DFT results

We ran rev-vdW-DF2 on BiSbS3 (Immm) (remark: doubtful: it relaxed to a cell whose proportions differ from the given one's by over 8%) and found that its density of electronic states g(E) within roughly 0.2 eV on either side of the Fermi level is 0.385 states/eV per atom.